compound & system & functional & remark & ⁶⁷Zn quadrupole coupling C_Q (eQV_zz/h) [MHz] \\
\hline
amorphous indium gallium zinc oxide with an atomic ratio of In:Ga:Zn = 3:2:1 & Zn atom (bonded to 4 O; to 5 O without the defect; 3.18 Å from the defect) at an O vacancy holding two H (charge +2; as one H on metal and a hydroxyl; the missing O was bonded to 2 In and 1 Zn; nearest metals In at 1.9 Å, Zn at 2.3 Å, In at 2.6 Å, Ga at 2.9 Å and Ga at 3.3 Å) & LAK on r2SCAN geometries & such values missed their lab check; a learned potential made the glass & 12.5 \\